Calculated properties

formula, space group, theory, remark, volume [Å³/atom]
MnW2B4, Immm, PBEsol, -, 9
PtInF6, C2/m, rVV10, -, 15
dihafnium sulfide, P-3m1, HSE06, -, 19
Pd2AgSn8, C2/m, PBEsol, -, 24
TiRu6Si5, Cmmm, PET-OMat-S (machine-learned potential), -, 13
MgRuNiGa, F-43m, MACE-MPA-0 (machine-learned potential), -, 14
tribarium tungstate, R-3, PBEsol, -, 18
Mg2Hf2Pt3, R-3m, MACE-MPA-0 (machine-learned potential), -, 19
Yb2NbAsO8, I-4m2, TPSS, -, 13
ScSiGeTaO8, I-4m2, vdW-DF2, -, 12
La5CoSn, P4/mmm, SG4, -, 28
TiV4Cr, C2/m, r²SCAN, -, 14
Ti4Cu2Al3Pt, Amm2, PET-OMat-S (machine-learned potential), -, 15
BaCaTi2O6, P4mm, rigid-ion Morse (force field), doubtful, 12
Mg4Cd3Hg3S2Se8, Pm, PBEsol, -, 27
FeRu2Sn3, Imma, PET-OMat-S (machine-learned potential), -, 20
CsK2Li3Se3O12, Imm2, r²SCAN, doubtful: the cell's symmetry or starting geometry may have kept it from a lower structure, 19
Li3PTe2Se2, Pc, r²SCAN, -, 27
Ca2La2InSnGe4, P2/m, PBEsol, -, 25
Ba2SnBi2, Cmc21, PBEsol, -, 39
BaLaO2I, I4mm, r²SCAN, -, 26
Fr2NaAgS2, C2/m, PBEsol, -, 34
WMo2S4Te2, Cm, PET-OMat-S+D3(BJ) (machine-learned potential), -, 20
Ag9Cu, Pmmm, PBEsol, -, 16
Ga4Si2SeS, I-4, vdW-DF2, -, 25
CrPdAg2, P4/mmm, PBEsol, -, 16
Y2IrNi, Amm2, r²SCAN+rVV10, -, 21
Heusler MnRu2Ga, -, r²SCAN, not the ground state, 13
CuIn2SbSe2, F222, PBEsol, -, 27
Sc5Co4Cu, P4/mmm, PBEsol, -, 15
cubic antiperovskite Na3TeH, -, MACE-MPA-0 (machine-learned potential), -, 21
Li4SO3H4, Pm, HSE06, -, 10